DFT results

Al2Ge2O7 in C2/c was studied in r2SCAN meta-GGA, where its compression modulus equals 121 GPa.